DFT-PBE run on La2Fe2AlSn (Pnma) finished: largest local magnetic moment (spin contribution) = 1.970 μB